Relaxed structures from a DFT study of these cases:
- solid Ni(C12H15N2Si)2 (C12H15N2Si has SMILES C[Si](C)(C)[N-]c1cccc2cccnc12); molecular crystal
- gaseous Ni(C12H15N2Si)2 (C12H15N2Si has SMILES C[Si](C)(C)[N-]c1cccc2cccnc12)

They can include metastable forms, forms that only their symmetry keeps from distorting, and reference structures, such as a clean host or a free molecule. Many lattices were held, and may come from another functional.

The crystal (Ni(C12H15N2Si)2, net moment 8 μB), relaxed in rev-vdW-DF2 with the lattice free:
{"group": "C2/c", "cell": {"a": 18.23, "b": 14.972, "c": 18.113, "beta": 90.92}, "sites": [["C", "8f", 0.0007, 0.4673, 0.8752], ["C", "8f", 0.0155, 0.0194, 0.3847], ["C", "8f", 0.0348, 0.42, 0.9336], ["C", "8f", 0.0421, 0.2685, 0.1178], ["C", "8f", 0.0511, 0.2076, 0.6079], ["C", "8f", 0.0658, 0.1855, 0.5341], ["C", "8f", 0.0975, 0.2746, 0.6411], ["C", "8f", 0.1086, 0.4336, 0.9487], ["C", "8f", 0.1093, 0.4574, 0.3499], ["C", "8f", 0.1216, 0.2293, 0.4951], ["C", "8f", 0.1241, 0.3533, 0.7493], ["C", "8f", 0.1242, 0.117, 0.9528], ["C", "8f", 0.1264, 0.1601, 0.2365], ["C", "8f", 0.1266, 0.0774, 0.7881], ["C", "8f", 0.1426, 0.3902, 0.3044], ["C", "8f", 0.1486, 0.4964, 0.9067], ["C", "8f", 0.1546, 0.3179, 0.602], ["C", "8f", 0.1656, 0.2945, 0.5271], ["C", "8f", 0.182, 0.3991, 0.7151], ["C", "8f", 0.1967, 0.382, 0.6417], ["C", "8f", 0.2072, 0.2916, 0.136], ["C", "8f", 0.2165, 0.3702, 0.3206], ["C", "8f", 0.2242, 0.4839, 0.4175], ["C", "8f", 0.2438, 0.0823, 0.6248], ["H", "8f", 0.0025, 0.3726, 0.9654], ["H", "8f", 0.0111, 0.254, 0.3567], ["H", "8f", 0.0166, 0.0382, 0.165], ["H", "8f", 0.0229, 0.0149, 0.0691], ["H", "8f", 0.0327, 0.1347, 0.5062], ["H", "8f", 0.0367, 0.3333, 0.0893], ["H", "8f", 0.0522, 0.217, 0.0757], ["H", "8f", 0.0546, 0.074, 0.3964], ["H", "8f", 0.0573, 0.4578, 0.6387], ["H", "8f", 0.0729, 0.1405, 0.2591], ["H", "8f", 0.0958, 0.1089, 0.0056], ["H", "8f", 0.0963, 0.057, 0.7378], ["H", "8f", 0.1107, 0.3649, 0.8071], ["H", "8f", 0.1302, 0.2112, 0.4373], ["H", "8f", 0.1365, 0.3965, 0.9931], ["H", "8f", 0.1447, 0.1066, 0.1992], ["H", "8f", 0.1447, 0.1862, 0.9498], ["H", "8f", 0.1543, 0.141, 0.7761], ["H", "8f", 0.1661, 0.1639, 0.2829], ["H", "8f", 0.1695, 0.027, 0.7994], ["H", "8f", 0.1723, 0.0723, 0.954], ["H", "8f", 0.1859, 0.099, 0.6155], ["H", "8f", 0.2068, 0.2518, 0.0846], ["H", "8f", 0.2085, 0.3275, 0.4959], ["H", "8f", 0.213, 0.3626, 0.1209], ["H", "8f", 0.2139, 0.4477, 0.7472], ["H", "8f", 0.241, 0.4172, 0.6137], ["H", "8f", 0.2433, 0.2278, 0.8321], ["H", "8f", 0.2441, 0.02, 0.0404], ["H", "8f", 0.2443, 0.318, 0.2895], ["N", "8f", 0.0018, 0.1733, 0.848], ["N", "8f", 0.0371, 0.4743, 0.3341], ["N", "8f", 0.0826, 0.2939, 0.713], ["N", "8f", 0.0983, 0.3545, 0.2508], ["Ni", "4e", 0, 0.2217, 0.75], ["Ni", "4e", 0, 0.4012, 0.25], ["Si", "8f", 0.0649, 0.0894, 0.8694], ["Si", "8f", 0.1194, 0.2707, 0.1874]]}

A free molecule (24 C, 30 H, 4 N, 1 Ni and 2 Si atoms, net moment 2 μB), relaxed in rev-vdW-DF2:
61
pbc="F F F"
H -4.128 -3.467 2.926
H 4.077 3.375 -3.099
H -2.413 -3.459 4.725
H 3.346 5.156 -1.527
H -0.131 -2.572 5.541
H 1.898 5.786 0.514
H 1.871 -1.142 5.069
H 0.268 5.032 2.26
H -3.856 -2.148 0.873
H 3.262 1.067 -2.91
H 1.994 0.116 2.897
H -0.482 2.633 2.284
H -0.885 0.858 -2.406
H -1.697 2.105 -1.433
H -2.497 1.455 -2.885
H -4.968 0.868 -1.245
H -4.941 -0.193 0.182
H -4.191 1.416 0.259
H -3.466 -2.484 -1.524
H -2.037 -2.036 -2.482
H -3.642 -1.411 -2.934
H -0.058 -2.573 -0.827
H 1.35 -2.734 0.247
H 1.284 -3.661 -1.273
H 4.014 -2.603 -2.025
H 4.359 -0.865 -2.176
H 4.1 -1.581 -0.57
H 0.262 -1.192 -3.6
H 1.616 -2.274 -4.01
H 1.82 -0.509 -4.115
C -3.224 -2.863 2.81
C 3.374 3.135 -2.298
C -2.275 -2.866 3.818
C 2.972 4.135 -1.428
C -0.054 -2.006 4.609
C 1.561 4.747 0.554
C 1.052 -1.219 4.352
C 0.661 4.334 1.519
C -3.074 -2.105 1.633
C 2.911 1.809 -2.191
C -1.102 -2.087 3.66
C 2.054 3.819 -0.396
C 1.13 -0.508 3.141
C 0.237 2.993 1.543
C -0.946 -1.327 2.466
C 1.58 2.481 -0.292
C -1.936 -1.307 1.421
C 2.005 1.433 -1.184
N 0.161 -0.564 2.227
N 0.683 2.097 0.663
N -1.644 -0.523 0.343
N 1.467 0.201 -0.949
C -1.863 1.189 -2.023
C -4.354 0.54 -0.39
C -2.991 -1.659 -2.079
C 1.037 -2.692 -0.809
C 3.767 -1.607 -1.62
C 1.355 -1.317 -3.528
Si -2.703 -0.141 -0.996
Si 1.909 -1.304 -1.725
Ni 0.121 0.219 0.413

A free molecule (24 C, 30 H, 4 N, 1 Ni and 2 Si atoms, net moment 2 μB), relaxed in rev-vdW-DF2:
61
pbc="F F F"
H -2.367 3.984 4.011
H 2.591 -3.959 -3.895
H -3.666 4.747 2.035
H 0.395 -5.109 -3.722
H -4.247 4.379 -0.452
H -2.004 -5.071 -2.772
H -3.89 3.019 -2.526
H -3.711 -3.861 -1.395
H -0.878 2.035 3.907
H 3.01 -1.798 -2.807
H -2.301 1.073 -2.457
H -3.096 -1.671 -0.326
H 1.725 -1.735 1.145
H 0.235 -2.598 1.589
H 1.616 -2.58 2.713
H -0.191 -1.611 4.93
H -1.139 -0.112 4.807
H -1.597 -1.531 3.841
H 1.512 1.505 3.984
H 2.531 0.853 2.682
H 2.407 -0.013 4.233
H 3.591 1.988 -3.177
H 1.933 1.568 -3.667
H 3.217 0.342 -3.736
H 4.329 -0.857 -0.971
H 4.772 0.809 -0.53
H 3.742 -0.158 0.553
H 0.964 2.731 -0.97
H 2.655 3.053 -0.511
H 1.597 2.103 0.568
C -2.281 3.444 3.065
C 1.783 -3.499 -3.322
C -3.009 3.878 1.97
C 0.563 -4.149 -3.231
C -3.57 3.521 -0.45
C -1.768 -4.112 -2.303
C -3.374 2.773 -1.596
C -2.712 -3.448 -1.543
C -1.429 2.324 3.011
C 2.026 -2.258 -2.703
C -2.887 3.179 0.743
C -0.479 -3.552 -2.48
C -2.49 1.68 -1.567
C -2.379 -2.22 -0.944
C -2.02 2.051 0.685
C -0.232 -2.301 -1.847
C -1.272 1.586 1.825
C 1.029 -1.612 -1.95
N -1.833 1.334 -0.46
N -1.175 -1.667 -1.091
N -0.491 0.487 1.611
N 1.107 -0.419 -1.293
C 1.053 -1.973 1.984
C -0.739 -0.959 4.231
C 1.838 0.574 3.493
C 2.83 1.19 -3.152
C 3.956 0.068 -0.504
C 1.853 2.295 -0.485
Si 0.389 -0.426 2.817
Si 2.419 0.737 -1.368
Ni -0.44 -0.049 -0.227
